Simulation summary

At the r²SCAN+rVV10 level, a full inhibitor layer of (diethylamino)trimethylsilane (bound by SiMe3(NEt2) → SiC7H18N* + ½ H2) on bare Cu(111) (1.48 nm² cell, 1.3 molecules per nm²) (remark: the full layer is unfavourable at 200 °C and 100 Pa; this layer may not form) shows a largest gap diameter with the least tightly bound molecule missing of 7.2 Å, a fraction of surface area covered by the molecules' vdW spheres of 0.70, a maximum pinhole diameter of 5.0 Å and an average elevation of the molecules' outermost atoms above the surface of 6.6 Å.
According to r²SCAN+rVV10, a full inhibitor layer of hexafluoroacetylacetone (enol) (bound by Hhfac → C5HO2F6* + ½ H2) on pristine (100) surface of TiN (inhibitor coverage 2.8 nm⁻² (molecules), 1.78 nm² cell) (remark: the full layer is bonded otherwise than a lone molecule) has a largest gap diameter with the least tightly bound molecule missing of 2.9 Å, a fraction of surface area covered by the molecules' vdW spheres of 0.97, a maximum pinhole diameter of 1.1 Å and an average elevation of the molecules' outermost atoms above the surface of 5.3 Å.
According to r²SCAN+rVV10, a full inhibitor layer of diethyl disulfide (bound by Et2S2 → 2 C2H5S*) on bare W(110) (1.48 nm² cell, 2.7 molecules per nm²) has a largest gap diameter with the least tightly bound molecule missing of 2.8 Å, a fraction of surface area covered by the molecules' vdW spheres of 0.93, a maximum pinhole diameter of 1.1 Å and an average elevation of the molecules' outermost atoms above the surface of 5.2 Å.
At the r²SCAN+rVV10 level, a full inhibitor layer of dichlorodimethylsilane (bound by SiMe2Cl2 + H* → SiC2H6Cl* + HCl) on amorphous Al<sub>2</sub>O<sub>3</sub> with 7.2 OH/nm² (inhibitor coverage 3.6 nm⁻² (molecules), 1.11 nm² cell) (remark: one patch of a glass that a learned potential made; the slab has a lower form) shows a largest gap diameter with the least tightly bound molecule missing of 3.9 Å, a fraction of surface area covered by the molecules' vdW spheres of 0.96, a maximum pinhole diameter of 0.9 Å and an average elevation of the molecules' outermost atoms above the surface of 3.6 Å.
At the r²SCAN+rVV10 level, a full inhibitor layer of phenol (bound by phenol + OH* → C6H5O* + H2O) on amorphous SiO<sub>2</sub> with 4.1 OH/nm² (inhibitor coverage 4.1 nm⁻² (molecules), 1.45 nm² cell) (remark: one patch of a glass that a learned potential made; the slab has a lower form; this layer may not form) shows a largest gap diameter with the least tightly bound molecule missing of 3.1 Å, a fraction of surface area covered by the molecules' vdW spheres of 0.88, a maximum pinhole diameter of 2.5 Å and an average elevation of the molecules' outermost atoms above the surface of 3.8 Å.
At the r²SCAN+rVV10 level, a full inhibitor layer of iodoethane (bound by EtI → C2H4* + I* + ½ H2) on pristine Ru(0001) (inhibitor coverage 2.5 nm⁻² (molecules), 1.57 nm² cell) (remark: the first product reacted further) shows a largest gap diameter with the least tightly bound molecule missing of 5.2 Å, a fraction of surface area covered by the molecules' vdW spheres of 0.78, a maximum pinhole diameter of 2.9 Å and an average elevation of the molecules' outermost atoms above the surface of 2.7 Å.
At the r²SCAN+rVV10 level, a full inhibitor layer of butyl(dimethylamino)dimethylsilane (bound by SiMe2(nBu)(NMe2) + H* → SiC6H15* + C2H7N) on amorphous HfO<sub>2</sub> with 6.7 OH/nm² (inhibitor coverage 2.5 nm⁻² (molecules), 1.19 nm² cell) (remark: one patch of a glass that a learned potential made) shows a largest gap diameter with the least tightly bound molecule missing of 4.2 Å, a fraction of surface area covered by the molecules' vdW spheres of 0.96, a maximum pinhole diameter of 1.1 Å and an average elevation of the molecules' outermost atoms above the surface of 4.6 Å.
According to r²SCAN+rVV10, a full inhibitor layer of butanethiol (bound by BuSH → C4H9S* + ½ H2) on pristine Co(0001) (inhibitor coverage 6.1 nm⁻² (molecules), 1.47 nm² cell) has a largest gap diameter with the least tightly bound molecule missing of 2.7 Å, a fraction of surface area covered by the molecules' vdW spheres of 0.99, a maximum pinhole diameter of 0.3 Å and an average elevation of the molecules' outermost atoms above the surface of 7.9 Å.
According to r²SCAN+rVV10, a full inhibitor layer of 2,2,6,6-tetramethyl-3,5-heptanedione (enol) (bound by Hthd + NH2* → C11H19O2* + NH3) on a-Si<sub>3</sub>N<sub>4</sub> with an areal density of 4.3 per nm² for NH<sub>2</sub> and 4.3 per nm² for NH (inhibitor coverage 1.7 nm⁻² (molecules), 1.16 nm² cell) (remark: one patch of a glass that a learned potential made; the slab has a lower form; this layer may not form) has a largest gap diameter with the least tightly bound molecule missing of 5.1 Å, a fraction of surface area covered by the molecules' vdW spheres of 0.90, a maximum pinhole diameter of 1.4 Å and an average elevation of the molecules' outermost atoms above the surface of 5.0 Å.